DFT results

We ran GGA-PBEsol on a (101) surface slab of ScAgAs$_2$ (roughly 11 angstroms thick, using the ordered phase's crystallographic axes, outermost silver atoms replaced by cadmium) (remark: doubtful) and found that its DOS within ~0.2 eV of E$_F$ is 0.298 states/eV per atom. When a (110) surface slab of MoO$_2$ (molybdenum dioxide) (approximately 10 Å thick) is calculated with HISS, the DOS within ~0.2 eV of E$_F$ is 0.327 states/eV per atom. We ran r²SCAN on Sc$_2$CoAs in Amm2, orthorhombic and found that its DOS within ~0.2 eV of E$_F$ is 0.682 states/eV per atom and its Fermi-surface average of v$_F$ is 2.039 10⁵ m/s. When CoNi (0001) in R$\bar{3}$m, rhombohedral (d$_{slab}$ = 8.0 Å) is calculated with HSE (remark: doubtful: the run may have ended in a false, metastable or unconverged electronic or spin state), the DOS within ~0.2 eV of E$_F$ is 0.214 states/eV per atom, the near-E$_F$ spin polarization is 1.95 % and the largest local spin magnetic moment μ$_{spin}$ is 2.128 Bohr magnetons. When LaYSbO$_2$ in I4mm, tetragonal is calculated with HSE12, the DOS within ~0.2 eV of E$_F$ is 0.126 states/eV per atom. When SrMg2PtSi in I4mm is calculated with GGA-PBEsol, the DOS within ~0.2 eV of E$_F$ is 0.428 states/eV per atom, the arithmetic mean of the Voigt and Reuss shear moduli is 30.24 GPa, the E$_{VRH}$ is 78.31 GPa, the C$_{11}$ is 103.0 GPa, the C$_{12}$ is 28.33 GPa and the C$_{13}$ is 51.63 GPa. We ran vdW-DF-C09 on the (110) surface of Pd8Sn in I4/mmm (17.6 Å film) and found that its DOS within ~0.2 eV of E$_F$ is 1.091 states/eV per atom. When the (10-10) surface of LiIrF6 in R-3 (4.5 Å film) is calculated with GGA-PBEsol, the DOS within ~0.2 eV of E$_F$ is 0.776 states/eV per atom, the near-E$_F$ spin polarization is -99.99 % and the largest local spin magnetic moment μ$_{spin}$ is 0.985 Bohr magnetons. We ran GGA-PBEsol on KFeAs (100) in P4/nmm, tetragonal (d$_{slab}$ = 7.7 Å) and found that its DOS within ~0.2 eV of E$_F$ is 0.712 states/eV per atom, its near-E$_F$ spin polarization is -18.46 % and its largest local spin magnetic moment μ$_{spin}$ is 1.808 Bohr magnetons. We ran SCAN+rVV10 on BaAu$_2$AgGa (100) in I$\bar{4}$m2, tetragonal (d$_{slab}$ = 8.9 Å) (remark: doubtful) and found that its DOS within ~0.2 eV of E$_F$ is 0.414 states/eV per atom. When CaAuAgIn (110) in F$\bar{4}$3m, cubic (d$_{slab}$ = 7.3 Å) is calculated with HSE (remark: doubtful), the DOS within ~0.2 eV of E$_F$ is 0.307 states/eV per atom. When TiTe$_2$ (titanium ditelluride) in P6$_3$mc, hexagonal is calculated with r²SCAN+D3(BJ)-ATM+SOC, the DOS within ~0.2 eV of E$_F$ is 0.451 states/eV per atom. When the (100) surface of Ag2CuInS4 in I-4 (11.2 Å film) is calculated with GGA-PBEsol, the DOS within ~0.2 eV of E$_F$ is 0.440 states/eV per atom. When RhSn$_4$ in Ccce, orthorhombic is calculated with HSE, the DOS within ~0.2 eV of E$_F$ is 0.303 states/eV per atom. We ran vdW-DF-C09 on Nb$_2$PdAl$_3$ (10$\bar{1}$0) in P6$_3$/mmc, hexagonal (d$_{slab}$ = 9.0 Å) and found that its DOS within ~0.2 eV of E$_F$ is 0.689 states/eV per atom. We ran rev-vdW-DF2 on Rh$_3$In (100) in I4/mmm, tetragonal (d$_{slab}$ = 5.9 Å) and found that its DOS within ~0.2 eV of E$_F$ is 1.333 states/eV per atom.